Calculated properties

Hf4NbC4 in I4/m, -1% biaxial strain in the (001) plane / OFR2 / theoretical band gap: 0.00 eV
L12 PtCu₃, +3% axial strain along [110] at fixed cross-section / r2SCAN+SOC / theoretical band gap: 0.00 eV; vs observed: unstrained PtCu3 (ordered L1_2, Pm-3m): band gap = 0 eV (metallic, no gap)
sodium tungsten fluoride (NaWF₆) in Fm3̄m / DFT-PBEsol / theoretical band gap: 0.00 eV
CoPtNiSi3 in Pmm2, -0.5% biaxial strain in the (100) plane / DFT-PBEsol / theoretical band gap: 0.00 eV
SnSiGeO6 in P1, +0.8% biaxial strain in the (010) plane / DFT-PBEsol / theoretical band gap: 2.94 eV
carbon dioxide (CO₂) in Pa3̄ / r2SCAN+rVV10 / theoretical band gap: 7.43 eV
magnesium mercury sulfide (MgHgS₂) in Cm, biaxial ε∥ = +1%, (001) plane / DFT-r2SCAN / theoretical band gap: 1.47 eV
CdAlInS₂Te₂ in C2 / HSE06@PBE / theoretical band gap: 1.87 eV
nickel germanide (Ni₇Ge) in Pmm2 / DFT-PBEsol / theoretical band gap: 0.00 eV
C14H8S2 in P21/c, at 4 GPa / r2SCAN+D4 / theoretical band gap: 2.40 eV
intermetallic Sc₃Ag₂Hg in P4/mmm / HSE12s / theoretical band gap: 0.00 eV
intermetallic ZrIrCuAl in P4/nmm / DFT-r2SCAN / theoretical band gap: 0.00 eV